{"formula": "BaYCu2Sn2", "sg": "P-3m1", "case": "on the lattice of BaYCu2Pb2", "xc": "AM05", "electronic DOS in a window of about ±0.2 eV centered on the Fermi energy [states/eV per atom]": 0.458}
{"formula": "A15 V3Ir", "sg": "Pm-3n", "xc": "DFT-LDA", "electronic DOS in a window of about ±0.2 eV centered on the Fermi energy [states/eV per atom]": 0.702}
{"formula": "W2Ru5", "sg": "R-3m", "case": "-1.2% biaxial strain in the (0001) plane", "xc": "vdW-DF3-opt1", "electronic DOS in a window of about ±0.2 eV centered on the Fermi energy [states/eV per atom]": 1.106}
{"formula": "WO3", "sg": "P6/mmm", "case": "on the lattice of UO3", "xc": "SCAN+rVV10", "electronic DOS in a window of about ±0.2 eV centered on the Fermi energy [states/eV per atom]": 0.121}
{"formula": "NiAg2CuIn2", "sg": "P3m1", "xc": "revTPSS", "electronic DOS in a window of about ±0.2 eV centered on the Fermi energy [states/eV per atom]": 0.327}
{"formula": "LuFeC2", "sg": "P4/nmm", "xc": "r²SCAN+rVV10", "electronic DOS in a window of about ±0.2 eV centered on the Fermi energy [states/eV per atom]": 0.408, "degree of spin polarisation around EF [%]": -25.48, "maximum site-projected spin moment [Bohr magnetons]": 2.057}
{"formula": "Ru3Mo3Ni2", "sg": "P4mm", "case": "on the lattice of W3Mo3Ni2", "xc": "HSE06 hybrid DFT", "electronic DOS in a window of about ±0.2 eV centered on the Fermi energy [states/eV per atom]": 0.456, "modulus of rigidity (Hill average) [GPa]": 110.5, "Young's modulus E in the Hill approximation [GPa]": 278.9, "C11 [GPa]": 305.4, "C12 [GPa]": 143.4, "C13 [GPa]": 138.5}
{"formula": "Co5Ni3Pt2", "sg": "Amm2", "case": "+6.75% shear strain between [010] and [001]", "xc": "HSE06 hybrid DFT", "electronic DOS in a window of about ±0.2 eV centered on the Fermi energy [states/eV per atom]": 0.298, "degree of spin polarisation around EF [%]": -31.03, "maximum site-projected spin moment [Bohr magnetons]": 2.255}